We ran DFT-PBE on Na4SeSO8 [F222, orthorhombic] and found that its E<sub>mix</sub> (ref. Na<sub>2</sub>SO<sub>4</sub> and Na<sub>2</sub>SeO<sub>4</sub>, both Fddd) is 4.602 meV atom⁻¹.